DFT results

Ti4GeSi7 (space group I212121), (312) surface by r2SCAN -> surface energy 1.76 J/m2
N$_2$PtRe (20$\bar{2}$3) surface (space group P6$_3$/mmc, hexagonal) by PBEsol -> surface energy 2.72 J/m2
Gd$_3$InO$_6$ (12$\bar{3}$2) surface (space group R$\bar{3}$, rhombohedral) by r2SCAN -> surface energy 1.34 J/m2
RbScTe2 (space group I4/mcm), (110) surface by r2SCAN+rVV10 -> surface energy 0.26 J/m2
lead pyrotantalate (Pb$_2$Ta$_2$O$_7$) (space group P2/c, monoclinic), (100)-oriented surface by r2SCAN -> surface energy 0.46 J/m2
As$_8$Bi$_{22}$MoTe$_{24}$Y (001) surface (space group Cm, monoclinic) by r2SCAN+rVV10 -> surface energy 0.28 J/m2
HgSb$_2$ (0001) surface (space group P$\bar{3}$m1, trigonal) by r2SCAN+rVV10 -> surface energy 0.44 J/m2
Ho$_3$Pt$_2$ (221) surface (space group P4/mbm, tetragonal) by r2SCAN -> surface energy 1.22 J/m2
CaGa$_3$NiY (001) surface (space group I$\bar{4}$m2, tetragonal), NSP calculation by r2SCAN -> surface energy 0.49 J/m2
SrLa2Cu2O7 (space group I4mm), (103) surface by r2SCAN (remark: may be polar) -> surface energy 1.32 J/m2
LiNbSSe (01$\bar{1}$8) surface (space group R3m, rhombohedral) by r2SCAN+rVV10 -> surface energy 1.16 J/m2
Ba$_7$Nb$_2$O$_{12}$ (10$\bar{1}$0) surface (space group R32, rhombohedral) by r2SCAN -> surface energy 0.73 J/m2
Al$_3$Pd (111) surface (space group Cmcm, orthorhombic) by PBEsol -> surface energy 1.21 J/m2
V$_2$W (11$\bar{2}$0) surface (space group P$\bar{3}$m1, trigonal) by r2SCAN -> surface energy 2.92 J/m2
Zr5Si3C (space group P63/mcm), (0001) surface by r2SCAN -> surface energy 2.03 J/m2
Ba$_5$Bi$_3$ (0001) surface (space group P6$_3$/mcm, hexagonal) by r2SCAN+rVV10 -> surface energy 0.46 J/m2